Computed values

trigonal ordered CsYS1.5Te0.5 (#156), V_Y[0] center (next to 6 S), 32-atom simulation cell, with respect to the elemental phases
functional: vdW-DF2
remark: doubtful: it includes the strain energy of another functional's geometry
E_form: 8.67 eV

monoclinic Ga2AgSc8 (#12), V_Sc[0] center (10-fold site), 33-atom simulation cell, with respect to the elemental phases
functional: HSE06 hybrid DFT
remark: doubtful: it includes the strain energy of another functional's geometry
E_form: 0.29 eV

tetragonal ordered Mg0.4Cd0.4Zn0.2Te (#119), V_Te[0] center (next to 4 Cd), 50-atom simulation cell, with respect to the elemental phases
functional: PBEsol+D3(BJ)
remark: doubtful: it includes the strain energy of another functional's geometry
E_form: 2.92 eV

triclinic AuMgSe2O6 (#2), O_i[0] center, 30-atom simulation cell, with respect to the elemental phases
functional: r2SCAN meta-GGA
E_form: -0.50 eV

tetragonal Al2IrRu3Ta2 (#99), V_Ta[0] center (8-fold site), 32-atom simulation cell, with respect to the elemental phases
functional: HSE06 hybrid DFT
remark: doubtful: it includes the strain energy of another functional's geometry
E_form: 3.21 eV

orthorhombic Ga7AsSb6 (#44), As_Sb[0] center (site 2 of 3), 28-atom simulation cell, with respect to the elemental phases
functional: DFT (PBEsol)
E_form: -0.24 eV

Mg3HfTi2N6 (C2/m), neutral N interstitial, 48-atom cell, from the pure elements
functional: MS-B86bl
remark: doubtful: it includes the strain energy of another functional's geometry
E_form: 4.25 eV

orthorhombic CoMoP (#62), V_P[0] center, 24-atom simulation cell, with respect to the elemental phases
functional: r2SCAN+rVV10
E_form: 3.62 eV

rhombohedral ZnRh3La2 (#166), Zn_Rh[0] center, 24-atom simulation cell, with respect to the elemental phases
functional: r2SCAN meta-GGA
E_form: 0.78 eV

Mg4Ag3 (R-3), neutral Ag vacancy, 28-atom cell, Ag-rich
functional: DFT-LDA
remark: doubtful: it includes the strain energy of another functional's geometry
E_form: 0.92 eV

rhombohedral Sn2AuSb (#160), V_Sn[0] center (site 1 of 2), 28-atom simulation cell, with respect to the elemental phases
functional: SevenNet-l3i5 (machine-learned potential)
E_form: 0.45 eV

tetragonal Pd12La3Ca (#123), V_Pd[0] center (site 5 of 5), 32-atom simulation cell, with respect to the elemental phases
functional: DFT (PBEsol)
E_form: 1.23 eV

monoclinic Pt4Ti3Si4 (#12), Pt_Ti[0] center (13-fold site), 33-atom simulation cell, with respect to the elemental phases
functional: r2SCAN meta-GGA
E_form: 1.66 eV

MgZr3Pd12 (P4/mmm), neutral Zr vacancy (site 2 of 2), 32-atom cell, from the pure elements
functional: PET-OMat-S (machine-learned potential)
E_form: 4.66 eV

Cd2SnS2Se (P3m1), neutral Se-on-S antisite (next to 6 Cd), 24-atom cell, from the pure elements
functional: DFT (PBEsol)
E_form: 0.12 eV

monoclinic Hg5CdSe2Te4 (#8), Te_Se[0] center (next to 4 Hg), 36-atom simulation cell, with respect to the elemental phases
functional: DFT (PBEsol)
E_form: 0.09 eV